Computed values

With optB88-vdW, we obtain for Lu substituting for Y in MgYCu (P-62m) (16.7% Lu) a density of states within about 0.4 eV of the Fermi level of 0.802 states/eV per atom. With rev-vdW-DF2, we obtain for a sheet of In3Se4 a density of states within about 0.4 eV of the Fermi level of 0.186 states/eV per atom. Calculations on ScZr3S (Pm-3m) with r2SCAN yield a density of states within about 0.4 eV of the Fermi level of 0.825 states/eV per atom, a shear modulus (Hill average) of 60.04 GPa, a Young's modulus (Hill average) of 151.8 GPa, an elastic constant C11 of 232.4 GPa, an elastic constant C12 of 44.84 GPa and an elastic constant C44 of 44.19 GPa. With HSE06, we obtain for ScZn2 (P63/mmc) a density of states within about 0.4 eV of the Fermi level of 0.559 states/eV per atom. With HISS, we obtain for Ag_Pd (site 3 of 4) in TiPd9Al2 (P4/mmm) (1 out of 36) a density of states within about 0.4 eV of the Fermi level of 0.319 states/eV per atom. Calculations on La3RhZn3SnGe (P-6) with PBEsol yield a density of states within about 0.4 eV of the Fermi level of 0.425 states/eV per atom and an energy of mixing from La3RhZn3Sn2 and La3RhZn3Ge2 in the P-62m structure of 7.476 meV/atom. Calculations on neutral La_i in Mg2LaZn4 (I4/mmm) (calculated in a cell of 28 atoms) with r2SCAN yield a density of states within about 0.4 eV of the Fermi level of 0.441 states/eV per atom. With vdW-DF, we obtain for a neutral Pt vacancy (site 2 of 4) in Hf2TaPt9 (P4/mmm) (24-atom cell) a density of states within about 0.4 eV of the Fermi level of 0.633 states/eV per atom. Calculations on a neutral Te vacancy in CdZn2STe2 (C222) (24-atom cell) with PBEsol yield a density of states within about 0.4 eV of the Fermi level of 0.036 states/eV per atom. Calculations on a neutral C-on-N antisite in Ta6CN2 (P-3m1) (36-atom cell) with PBEsol yield a density of states within about 0.4 eV of the Fermi level of 0.366 states/eV per atom. Calculations on In_Sn in NiAs-type SnCu (In doping level: 12.5%) with r2SCAN yield a density of states within about 0.4 eV of the Fermi level of 0.325 states/eV per atom. Calculations on Co substituting for Ti in MgScTiS4 (Imma) (1 in 4) with r2SCAN yield a density of states within about 0.4 eV of the Fermi level of 0.209 states/eV per atom, a spin polarisation near the Fermi level of 71.50 %, a net spin moment of the cell of 4.998 μB and a largest spin moment on one atom of 2.533 μB.